At the DFT-HSE06 level, O-site N in amorphous In-Zn mixed oxide ([In]:[Zn] = 5:1) (site: O, original bonds: O–In 2.04 Å, O–In 2.07 Å, O–In 2.11 Å) (remark: a learned potential made the glass; not checked against measurements, and a related check on crystals missed; a single hole may be bound too weakly; one site in one model) shows a U_eff of 0.04 eV.
At the TASK level, a Si dangling bond (two Si and one O back bonds) near the interface of La-doped HfO₂/SiO₂/Si(001) (d = 0.4 Å into Si, interface 4: lower Si(001)/SiO₂) (remark: one site in one model; the same calculation in HSE06 failed its lab check) shows a defect effective U parameter centered on charge state 0 of 1.03 eV.
At the HISS level, O interstitial in amorphous InGaZnO₄ (cooling rate 270 K/ps) (at a site where it rests at charge 0 as a peroxide ion, with O bonded to Zn at 2.02 Å, Ga at 2.06 Å, and O bonded to Ga at 1.98 Å, Zn at 2.03 Å) (remark: a learned potential made the glass; not checked against measurements, and a related check on crystals missed; a single hole may be bound too weakly; one site in one model; includes a lasting rearrangement of the glass) shows a U_eff of -0.27 eV.
According to DD-PBE0, a peroxide O-O bond arising from self-trapping of holes (net charge +2) in amorphous In-Ga-Zn-O with [In]:[Ga]:[Zn] = 2:1:3 (on atoms up to a few Å from a valence-band-edge O atom initially bound to Zn at 1.93 Å and to In at 2.04 and 2.07 Å) (remark: a learned potential made the glass; not checked against measurements, and a related check on crystals missed; a single hole may be bound too weakly; one site in one model) has a U_eff of -0.29 eV.
According to DFT-r2SCAN, O-site N in amorphous In-Ga mixed oxide ([In]:[Ga] = 2:1) (O site originally coordinated by Ga (1.85 Å) and two In (2.07 and 2.11 Å)) (remark: a learned potential made the glass; not checked against measurements, and a related check on crystals missed; a single hole may be bound too weakly; one site in one model; may include the glass's own relaxation) has a U_eff of 0.81 eV.
At the DFT-HSE06 level, H interstitial (H_i) near the interface, m-HfO₂(001) on a-SiO₂ (0.6 Å into the monoclinic HfO2 from interface 2, bonded to 1 O at charge +2, bonded to 1 Hf + 1 Si at charge -1) (remark: one site in one model; a lower state of another sort isn't counted; the H stays a proton, with its electrons on the stack's own atoms; its depth differs with its charge; this method missed its lab check) shows a defect effective U parameter centered on charge state +1 of 5.47 eV and a defect effective U parameter centered on charge state 0 of -1.88 eV.
At the DFT-HSE06 level, self-trapped holes (a peroxide at charge +2) in amorphous In-Ga-Zn oxide (In:Ga:Zn = 1:1:2) (on atoms within a few Å of an O site at the top of the valence band, originally bonded to Zn at 1.82 Å, Zn at 1.91 Å, In at 2.14 Å) (remark: a learned potential made the glass; not checked against measurements, and a related check on crystals missed; a single hole may be bound too weakly; one site in one model; its electronic state is unsure) shows a U_eff of -1.16 eV.
At the HISS level, V_C near the interface of SiO₂ on the polar faces of 4H-SiC (3.1 Å inside 4H-SiC from interface 2, where its C face (0001̄) meets SiO₂, site bonded to 4 Si) (remark: one site in one model; the carrier is trapped on other atoms nearby; the same calculation in HSE06 missed its lab check) shows a defect effective U parameter centered on charge state +1 of 0.20 eV, a defect effective U parameter centered on charge state 0 of 1.14 eV and a defect effective U parameter centered on charge state -1 of 0.29 eV.
At the DD-PBE0 level, interstitial oxygen in amorphous indium gallium zinc oxide (In:Ga:Zn = 5:1:6) (at a site where it rests at charge 0 as a peroxide ion, with O bonded to Zn at 1.97 Å, Zn at 1.99 Å, and O bonded to In at 2.15 Å, In at 2.24 Å) (remark: a learned potential made the glass; not checked against measurements, and a related check on crystals missed; a single hole may be bound too weakly; one site in one model) shows a U_eff of -0.93 eV.
At the DFT-r2SCAN level, an interstitial O2 molecule in amorphous In-Ga-Zn oxide (In:Ga:Zn = 2:1:1) (at a site beside a void where it rests at charge 0 as a triplet O2 molecule, with O bonded to In at 2.43 Å, and O bonded to no metal) (remark: a learned potential made the glass; not checked against measurements, and a related check on crystals missed; one site in one model) shows a U_eff of 0.44 eV.
According to DFT-r2SCAN, a peroxide O-O bond arising from self-trapping of holes (net charge +2) in amorphous In-Ga-Zn-O with [In]:[Ga]:[Zn] = 3:2:1 (on atoms up to a few Å from a valence-band-edge O atom initially bound to Zn at 1.90 Å and to In at 2.08 and 2.10 Å) (remark: a learned potential made the glass; not checked against measurements, and a related check on crystals missed; a single hole may be bound too weakly; one site in one model) has a U_eff of -0.23 eV.
At the DFT-HSE06 level, H_i near the a-Al₂O₃/a-InGa₃Zn₂O₈ interface (amorphous InGa₃Zn₂O₈ layer, 5.5 Å away from interface 2, bonded to 1 oxygen when the charge is +1 and to 2 gallium when it is -1) (remark: one site in one model; this method missed its lab check) shows a defect effective U parameter centered on charge state 0 of -4.13 eV.
According to HSE06 (relaxed in HSE06), an interstitial O2 molecule in amorphous In-Ga-Zn oxide (In:Ga:Zn = 1:2:1) (at a site beside a void where it rests at charge 0 as a triplet O2 molecule, with O bonded to no metal, and O bonded to no metal) (remark: a learned potential made the glass; not checked against measurements, and a related check on crystals missed; one site in one model; includes a lasting rearrangement of the glass) has a U_eff of -0.20 eV.
According to DFT-HSE06, a Ga dangling bond (backed by two As and one O) near the interface of Al2O3 on cation-terminated In0.5Ga0.5As(001) (0.3 Å into the In0.5Ga0.5As from interface 2, the lower cation-terminated (001) face of In0.5Ga0.5As against Al2O3) (remark: one site in one model; its depth differs with its charge; this method failed its lab check on Si and SiC) has a defect effective U parameter centered on charge state 0 of -0.26 eV.
According to DFT-HSE06, molecular O₂ trapped interstitially in an amorphous In/Ga/Zn oxide, In:Ga:Zn = 2:3:1 (at the edge of a void, settling at charge 0 as a triplet O₂ molecule attached by a 2.56 Å O–In bond, the remaining O having zero metal coordination) (remark: a learned potential made the glass; not checked against measurements, and a related check on crystals missed; one site in one model) has a U_eff of -0.21 eV.
According to DFT-HSE06, V_N near the Si₃N₄/Si(111) interface (at a depth of 1.2 Å in amorphous Si₃N₄ from interface 2, 3-fold coordinated by Si) (remark: one site in one model; this method missed its lab check) has a defect effective U parameter centered on charge state 0 of 0.50 eV.